First-principles data

r2SCAN predicts that Sc$_2$TaNbGe$_2$ (P-4m2) has a formation energy from the elements of -0.7 eV/atom.
PBEsol predicts that Sc$_3$Hf$_2$ZrNi$_6$ (C2/m) has a formation energy from the elements of -0.5 eV/atom.
LDA predicts that In$_4$AlP$_2$As$_3$ (R3m) (remark: doubtful: it includes the strain energy of another functional's geometry) has a formation energy from the elements of -0.3 eV/atom.
LDA predicts that Co$_5$Al$_4$Pb (P4/mmm) (remark: doubtful: it includes the strain energy of another functional's geometry) has a formation energy from the elements of -0.3 eV/atom.
BEEF-vdW gives CsCu$_3$S$_2$ (C2/m) a formation energy from the elements of -0.5 eV/atom.
vdW-DF3-opt1 gives HfZrAsP (P6$_3$mc) (remark: doubtful: it includes the strain energy of another functional's geometry) a formation energy from the elements of -1.3 eV/atom.
SCAN+rVV10 gives ZnGa$_2$Se$_4$ (P-42m) a formation energy from the elements of -0.7 eV/atom.
HSE06 gives InAl2NSb2 (Cm) a formation energy from the elements of -0.3 eV/atom.
LDA predicts that ScNbO$_4$ (C2/m) has a formation energy from the elements of -3.5 eV/atom.
LDA predicts that MgLa2HfO6 (R-3) (remark: doubtful: it includes the strain energy of another functional's geometry) has a formation energy from the elements of -3.7 eV/atom.
PBEsol predicts that CaZnSe$_2$ (R-3m) has a formation energy from the elements of -1.2 eV/atom.
rev-vdW-DF2 predicts that Au2ZnAsS4 (I-42m) (remark: doubtful: it includes the strain energy of another functional's geometry) has a formation energy from the elements of -0.1 eV/atom.
r²SCAN-L predicts that Nb$_2$Ga (P-62m) has a formation energy from the elements of -0.2 eV/atom.
SevenNet-0 (machine-learned potential) predicts that ilmenite-type ZnGeO$_3$ has a formation energy from the elements of -1.6 eV/atom.
PBEsol gives BaSiTeO$_6$ (P-6c2) a formation energy from the elements of -2.2 eV/atom.
r2SCAN predicts that LaPbO$_2$Cl (P2$_1$/m) has a formation energy from the elements of -2.6 eV/atom.
HSE06 gives HfRu$_2$P$_2$ (I4/mmm) (remark: doubtful: it includes the strain energy of another functional's geometry) a formation energy from the elements of -1.0 eV/atom.
PBEsol predicts that Ga$_5$N$_2$As$_3$ (R3m) has a formation energy from the elements of -0.1 eV/atom.
GAM predicts that MgCd$_2$ZnTe$_4$ (R3m) has a formation energy from the elements of -0.4 eV/atom.
MACE-MPA-0 (machine-learned potential) predicts that YGaSi2 (P4/mmm) has a formation energy from the elements of -0.3 eV/atom.
r²SCAN+rVV10+SOC gives Rb2KInBr4 (P2/m) a formation energy from the elements of -1.8 eV/atom.
LDA predicts that PtAg (P-6m2) has a formation energy from the elements of 0.0 eV/atom.
r2SCAN gives SrTaNO$_2$ (Ima2) a formation energy from the elements of -2.7 eV/atom.
HSE06 predicts that Lu$_6$NbO$_{12}$ (R-3) has a formation energy from the elements of -3.4 eV/atom.
MS1 predicts that Sr$_2$RuAlO$_6$ (Fm-3m) (remark: not the ground state) has a formation energy from the elements of -2.5 eV/atom.
PBEsol predicts that Mg$_6$CuGa$_2$ (P-62m) has a formation energy from the elements of -0.1 eV/atom.
PBEsol predicts that ilmenite-type LiAsO$_3$ has a formation energy from the elements of -1.7 eV/atom.
RPA@r²SCAN predicts that Nb$_3$Co (Fm-3m) has a formation energy from the elements of 0.0 eV/atom.
PBEsol predicts that MnFeCoSn (Pmmm) has a formation energy from the elements of 0.1 eV/atom.
PBEsol predicts that In$_2$SnGeTe$_4$ (P2/m) has a formation energy from the elements of -0.2 eV/atom.
MACE-MPA-0 (machine-learned potential) predicts that TiVP (Pmmn) (remark: doubtful) has a formation energy from the elements of -1.1 eV/atom.
PET-OMat-S (machine-learned potential) gives NbTiPtSe$_6$ (P3m1) (remark: doubtful: it includes the strain energy of another functional's geometry) a formation energy from the elements of -0.7 eV/atom.